Q: What does DFT-PBEsol give for AlCu (P4/mmm)?
A: The unit cell dimension a is 2.823 Å, the unit-cell edge length c is 10.31 Å, the density is 5.487 g/cc, the mean nearest-neighbour distance is 2.559 Å and the shortest nearest-neighbor distance is 2.476 Å.
In experiments on AlCu (η, C2/m), the density is 5.31 g/cm³.